DFT results

orthorhombic Ca3 F2 Sn1 (Cmcm, no. 63) / optB86b-vdW / calculated direct gap E<sub>g</sub>,dir 1.017 eV